First-principles data

compound & symmetry & case & method & remark & result \\
\hline
cubic perovskite BaNbO3 & Pm-3m & Mn substituting for Nb, 12.5% Mn & PBEsol & - & density of states within about 0.4 eV of the Fermi level 0.287 states/eV per atom; spin polarisation near the Fermi level 4.89 %; largest spin moment on one atom 3.805 μB \\
(11$\bar{2}$0) hexagonal KYO$_2$ surface & P6$_3$/mmc, hexagonal & slab thickness = 6.9 Å & PET-OMat-S+D3(BJ) (machine-learned potential) & - & surface energy 1.22 J/m² \\
TlAt & Fm-3m & (001) surface, 7.0 Å film & HISS & doubtful: the k-points may have missed a band edge, or a crossing of bands & ionization potential 5.78 eV \\
Pb8S5SeTe2 & P2/m & neutral Se-on-Pb antisite (next to 4 S and 2 Te), 32-atom cell & r2SCAN & - & mean outward shift of the defect site's first shell of neighbours 0.036 Å; largest shift of a host atom 0.445 Å \\
trigonal ordered Hg$_{0.25}$Zn$_{0.75}$Se$_{0.5}$Te$_{0.5}$ & P3m1, trigonal & P$_{\mathrm{Se}}$ (next to 4 Zn), site fraction 1/8 & PBEsol & - & substitution energy 1.10 eV \\
silicon diarsenide (SiAs$_2$) & - & two-dimensional (2D) nanosheet & r2SCAN+rVV10 & - & ionization potential 5.60 eV \\
rhombohedral BiAlO3 & R3c & Li substituting for Bi, 1 in 8 & r2SCAN & - & lattice constant a 5.333 Å; lattice constant c 13.18 Å; mean distance from the doped site to its 6 nearest neighbours 2.321 Å; change in volume per atom -2.402 % \\
ThIr2Ge2 & P4/nmm & - & PBEsol & - & density of states within about 0.4 eV of the Fermi level 0.509 states/eV per atom \\
(110) orthorhombic AuCu$_2$Zn surface & Pmm2, orthorhombic & slab thickness = 10.8 Å & rVV10 & - & calculated band gap 0.00 eV \\
rhombohedral CaHf$_2$Ni$_9$ & R$\bar{3}$m, rhombohedral & v$_{\mathrm{Hf}}$ (q = 0), 36-atom supercell, referenced to the pure elements & PET-OMat-S (machine-learned potential) & - & formation energy 2.83 eV \\
Au3Al2 & R-3m & neutral Au vacancy (12-fold site), 35-atom cell & PBEsol & - & density of states within about 0.4 eV of the Fermi level 0.324 states/eV per atom \\
rhombohedral PtPd$_3$Al$_3$Ge & R3, rhombohedral & - & TM & - & density of states within about 0.4 eV of the Fermi level 0.264 states/eV per atom \\